First-principles data

Compound	System	Method	Interatomic distance between bonded C and H atoms [Å]	C–C bond length [Å]	Height along the surface normal, measured from the adsorbate-free slab's topmost heavy atom [Å]
Co(0001) (clean surface)	C atom (bonded to 2 H and 2 C; one of 2 alike) of intact adsorbed BuOH, coverage = 1.19/nm2	r2SCAN+rVV10	1.10	1.52	3.5